When a shorted capacitor of polar (Pca21) Hf0.5Zr0.5O2 (001) between W(110) electrodes (8 cation planes thick, ordered alloy, bcc W strained to fit the film, abrupt single-domain model, polarization counted from cubic fluorite, with 1/2 O removed and 1/2 F added for each outermost cation at its top interface, polarized away from the top interface) is calculated with HSE06 band edges on the r2SCAN+rVV10 line-up (remark: this method missed its lab check), the electron barrier (interface that the polarization points away from) is 1.82 eV, the electron barrier (interface that the polarization points toward) is 2.32 eV, the hole barrier (interface that the polarization points away from) is 3.96 eV and the hole barrier (interface that the polarization points toward) is 3.46 eV.
We ran DD-r2SCAN on the chromium interstitial complexed with substitutional carbon in elemental silicon (lowest-energy configuration for each charge state) and found that its lowest principal value of the elastic dipole (positive if it expands the crystal) (charge 0) is -12.6 eV, its middle principal value of the elastic dipole (positive if it expands the crystal) (charge 0) is -10.2 eV and its highest principal value of the elastic dipole (positive if it expands the crystal) (charge 0) is 8.0 eV.
When TaN (phase not stated) is measured, the work function is 4.3 eV (film, approximate, gate metal). We ran r2SCAN meta-GGA on the (100) surface of TaN (Fm-3m) (15.4 Å slab, relaxed in the 1×1 cell, cut between atomic planes 2.20 Å apart, with Ta and N outermost on both sides) (remark: in r2SCAN the structure is unstable, or nearly so, even before it's strained; may depend on the slab's thickness; r2SCAN probably overstates the clean faces' magnetism) and found that its work function is 2.98 eV.
When water attack on cluster-modeled GaP (Ga(OH)₂(H₂O)-PH₂) with Ga-P bond rupture in aqueous solution (hydrolysis in pure water, 6 additional explicit water molecules) is calculated with PBE0-D3(BJ)/SMD//B3LYP-D4 (remark: this method missed its lab check; the metal has fewer neighbors than in many solids, so may react far more easily than its film; the metal may hold too few waters; ωB97M-V's barriers on metals are below measured ones), the Gibbs energy barrier at 25 °C (largest rise from the reactants or any minimum reached first) is 55.0 kJ/mol and the log10 of the Eyring rate per bond in s⁻¹ (25 °C, in pure water) is 3.2.
When an N DB with two Si back bonds near the Si₃N₄/GaN interfaces on the polar faces (2.4 Å into the amorphous Si3N4 from interface 2, the N face, (000-1), of GaN against Si3N4, total charge 0, reaction: N• + H2 → N-H + H) is calculated with RPBE + transition-state theory with a kT/h prefactor (remark: one path at one site in one model; the released atom ends up bonded, not free; not checked against measurements), the log10 of the zero-point-corrected forward rate per second (at 125 °C) is 3.9 and the log10 of the zero-point-corrected forward rate per second (at 400 °C) is 7.8.
When the reaction O-H* + CoCp2 → O-Co(C5H5)* + CpH (CoCp2 = bis(cyclopentadienyl)cobalt) at a full inhibitor layer of bis(dimethylamino)dimethylsilane (bound by SiMe2(NMe2)2 + H* → SiC4H12N* + C2H7N; 2.1 per nm²) on a-SiO₂ with a surface OH coverage of 4.1 per nm² (A = 1.45 nm² per cell) is calculated with r2SCAN+rVV10 (remark: one patch of a glass that a learned potential made; the slab has a lower form), the reacting H-C distance at the transition state is 1.37 Å, the reacting Co-O distance at the transition state is 2.09 Å, the reacting O-H distance at the transition state is 1.22 Å, the reacting Co-C distance at the transition state (shortest of 5) is 2.17 Å and the reacting Co-C distance at the transition state (longest of 5) is 3.17 Å.
When an O atom (bonded to 3 In and 1 Zn; 2.73 Å from the defect) at an O vacancy holding one H (charge +1; as H on metal; the missing O was bonded to 3 In and 1 Ga; nearest metals In at 2.1 Å, In at 2.2 Å, Ga at 2.3 Å, In at 2.3 Å and Ga at 3.3 Å) in a-InGaZnO₄ is calculated with r2SCAN meta-GGA (remark: not checked against measurements; a learned potential made the glass; without the cell's charged background, about 0.2 eV higher per unit of positive charge; with the core hole its sign may differ), the initial-state O 1s binding-energy shift (relative to its element's mean in the defect-free film) is 0.39 eV and the initial-state O 1s binding-energy shift (relative to the same atom without the defect) is 0.27 eV.
When Ru(EtCp)2 adsorbed on Ge(100)-(2×1), with one H on each dimer atom (molecularly adsorbed at 0.78 per nm²) is calculated with r2SCAN+rVV10 (remark: not checked against measurements), the adsorption energy (negative if bound) is -0.64 eV.
When a Ga atom (bonded to 1 H at 1.84 Å and 4 N at 1.98 to 2.04 Å; bonded to the added H; 4.2 Å into the Al0.25Ga0.75N from the interface at the Ga face (0001) of GaN) (the lower in binding energy of 2 such) at interstitial H (charge -1; 4.8 Å into the Al0.25Ga0.75N from the interface at the Ga face (0001) of GaN) in a stack of pseudomorphic Al₀.₂₅Ga₀.₇₅N layer on a GaN(0001) substrate is calculated with r2SCAN ΔSCF on HSE06 geometries (remark: atoms' shifts narrowly missed their lab check; one small model of the interface; the alloy is an ordered stand-in; includes this model's interface dipole), the core-level Ga 2p binding-energy shift (relative to the mean line inside the GaN without the defect) is -0.58 eV.
When the reaction O-H* + HfCl4 → O-HfCl3* + HCl (first ligand exchange) on hydroxylated ZrO₂ (monoclinic) (1̄11), 4.5 bridging OH/nm^2 (A = 1.33 nm² per surface cell) is calculated with ωB97M-V//r2SCAN+rVV10 (remark: r2SCAN+rVV10 missed its lab check on barriers; a more strongly bound state lies off this path), the activation barrier (from the adsorbed state) is 1.00 eV.
When a Ga atom (bonded to 4 O; 2.55 Å from the defect) at interstitial H (charge -1; as H on metal; nearest metals Ga at 1.7 Å, Ga at 2.0 Å, Ga at 2.5 Å, Zn at 2.9 Å and Ga at 3.1 Å) in amorphous ternary oxide containing gallium and zinc in a mole ratio of 5 to 1 is calculated with HSE06 on r2SCAN geometries (remark: such values missed their lab check; a learned potential made the glass; usually not the lowest form at this charge), the quadrupole coupling C_Q of ⁷¹Ga is -14.9 MHz.
When the gas-phase dissociative electron attachment e⁻ + Zr(SH)3 → Zr(SH)2 + SH⁻ is calculated with r2SCAN-D4//ωB97X-D3(BJ) (remark: not checked against measurements; a ground state's spin is unsure), the thermochemical threshold energy at 0 K is 1.75 eV.
We ran optB88-vdW//PBE0-D3(BJ) on the gas-phase reaction Al(CH3)2Br → Al(CH3)Br + CH3 (remark: not checked against measurements) and found that its reaction enthalpy at 298 K is 321.8 kJ/mol.
We ran r2SCAN+rVV10 on tetragonal (P42/nmc) Hf0.5Zr0.5O2 with Ca on 3.12% of the cation sites and compensating vacancies on 1.56% of the O sites (clamped to the polar phase's (001) plane at 0% biaxial strain, in its own lowest orientation, one quasi-random Zr16Hf15CaO63 cell) and found that its mean Bader charge of Ca is 1.58 e, its mean Bader charge of Hf is 2.73 e, its mean Bader charge of Zr is 2.69 e and its mean Bader charge of O is -1.36 e.
When one In atom on free-standing single-layer h-BN with one missing B atom, under 2% biaxial tensile strain is calculated with r2SCAN+rVV10 (remark: this method missed its lab check), the binding energy (at its deepest site, against the free atom, positive if bound) is 5.96 eV, the energy relative to the free atom (at the transition state for passing through) is -5.25 eV, the energy relative to bulk In (at its deepest site) is -3.32 eV and the energy relative to bulk In (at the transition state for passing through) is -2.61 eV.
We ran PBEsol ΔSCF on r2SCAN+rVV10 geometries on a Mo atom (in Cl3MoO; bonded to O and 3 Cl, and to 2 Ir of the surface) of reacted MoOCl4 (split into Cl3MoO (on Ir) and Cl (on Ir)) on pristine iridium (111) substrate (adsorbed at a surface density of 0.98 × 10¹⁴ per cm²) (remark: its lab check passed, but had no case like this; its calibration, in a metal, may not carry over; other products may be lower; less sure for a transition metal in a compound) and found that its core-level Mo 3d5/2 binding energy (from the Fermi level, calibrated to one measured line) is 229.18 eV.